Computed values

At the HSE06 level, the Hᵢ-Hᵢ associate in monoclinic ZrO₂ (P2₁/c, #14) (charge +1, spin 1/2, about C1 symmetry, nucleus: Zr with 7 O at 2.07 to 2.27 Å, 3.25 Å from the atom with the most spin) (remark: this charge is never the stable one) shows a spin density integrated over the atom's Voronoi cell of 0.146 electrons, a PAW-sphere s spin population of the atom of 0.010 electrons, a spin-up minus spin-down p occupation in the atom's PAW sphere of 0.001 electrons, a d contribution to the site's PAW-sphere spin magnetisation of 0.102 electrons and a f component of the site's PAW-sphere spin magnetisation of 0.001 electrons.
At the HSE06 level, P_Si in beta-Si₃N₄ (charge -2, spin 1/2, about C1 symmetry, nucleus: Si with 4 N at 1.72 to 1.75 Å, 2.89 Å from the atom with the most spin, mean of 2 alike) (remark: this charge is never the stable one) shows a spin density integrated over the atom's Voronoi cell of 0.012 electrons, a PAW-sphere s spin population of the atom of 0.003 electrons, a spin-up minus spin-down p occupation in the atom's PAW sphere of 0.004 electrons and a d contribution to the site's PAW-sphere spin magnetisation of 0.002 electrons.
At the DD-PBE0 on HSE06 geometries level, the V_O-F_O associate in baddeleyite-type HfO₂ (charge 0, spin 1/2, on the O site with 4 Hf at a mean 2.20 Å and the O site with 3 Hf at a mean 2.08 Å, about C1 symmetry, nucleus: Hf with 6 O at 2.08 to 2.23 Å, 3.28 Å from the atom with the most spin) shows a spin density integrated over the atom's Voronoi cell of 0.144 electrons.
According to r2SCAN on HSE06 geometries, Pb_Si in low quartz (SiO₂) (charge +1, spin 1/2, about C1 symmetry, nucleus: Si with 4 O at 1.58 to 1.70 Å, 1.7 Å from the atom with the most spin) (remark: HSE06, which gave the structure, may spread the hole too far) has a spin density integrated over the atom's Voronoi cell of -0.017 electrons.
According to HSE06, Zn_Si in diamond cubic Si (Fd3̄m, #227) (charge 0, spin 1, about C3v symmetry, nucleus: Si with 4 Si at 2.36 to 2.37 Å, 5.94 Å from the atom with the most spin, mean of 6 alike) (remark: the ground state is unsure; sensitive to the k-mesh) has a spin density integrated over the atom's Voronoi cell of 0.033 electrons, a PAW-sphere s spin population of the atom of 0.002 electrons, a spin-up minus spin-down p occupation in the atom's PAW sphere of 0.015 electrons and a d contribution to the site's PAW-sphere spin magnetisation of 0.001 electrons.
At the PBEsol on HSE06 geometries level, O_P in zinc-blende GaP (F4̄3m, #216) (charge 0, spin 1/2, about C3v symmetry, nucleus: Ga with 3 P at 2.36 Å, with the most spin) shows a spin density integrated over the atom's Voronoi cell of 0.303 electrons.
According to PBEsol on HSE06 geometries, interstitial C in 3C-SiC (F-43m) (3C polytype, charge +1, spin 1/2, about D2 symmetry, nucleus: Si with 4 C at 1.87 to 1.90 Å, 3.08 Å from the atom with the most spin, mean of 4 alike) has a spin density integrated over the atom's Voronoi cell of 0.001 electrons.
At the PBEsol on HSE06 geometries level, Cu_In in c-In₂O₃ (charge 0, spin 1, on the In site with 6 O at a mean 2.18 Å, about S6 symmetry, nucleus: Cu with 6 O at 2.05 to 2.06 Å, part of the defect and with the most spin) shows a spin density integrated over the atom's Voronoi cell of 0.868 electrons.
According to DD-PBE0 on HSE06 geometries, the V_O-V_O associate in hexagonal La₂O₃ (P3̄m1, #164) (charge -2, spin 1, on the O site with 6 La at a mean 2.73 Å and the O site with 4 La at a mean 2.39 Å, about Cs symmetry, nucleus: La with 7 O at 2.32 to 2.74 Å, 6.64 Å from the atom with the most spin, mean of 2 alike) has a spin density integrated over the atom's Voronoi cell of 0.005 electrons.
According to HSE06, a vacancy of O next to a vacancy of Si in Si2N2O (Cmc21) (charge 0, spin 1, about C1 symmetry, nucleus: Si with 1 O at 1.63 Å and 3 N at 1.69 to 1.74 Å, 1.69 Å from the atom with the most spin, the lower in isotropic coupling's size of 2 such) (remark: the ground state is unsure) has a spin density integrated over the atom's Voronoi cell of 0.009 electrons, a PAW-sphere s spin population of the atom of -0.003 electrons, a spin-up minus spin-down p occupation in the atom's PAW sphere of -0.004 electrons and a d contribution to the site's PAW-sphere spin magnetisation of 0.011 electrons.
At the HSE06 level, N_O in rutile SnO₂ (P4₂/mnm, #136) (charge +1, spin 1, about Cs symmetry, nucleus: Sn with 6 O at 2.05 to 2.10 Å, 4.83 Å from the atom with the most spin) (remark: this charge is never the stable one) shows a spin density integrated over the atom's Voronoi cell of 0.000 electrons, a PAW-sphere s spin population of the atom of -0.001 electrons and a d contribution to the site's PAW-sphere spin magnetisation of 0.001 electrons.
At the PBEsol on HSE06 geometries level, V_Si in zinc-blende Si₀.₅Ge₀.₅ (an ordered alloy, charge -2, spin 1, about C3v symmetry, nucleus: Si with 4 Ge at 2.40 to 2.41 Å, 2.41 Å from the atom with the most spin, mean of 3 alike) (remark: the ground state is unsure) shows a spin density integrated over the atom's Voronoi cell of 0.030 electrons.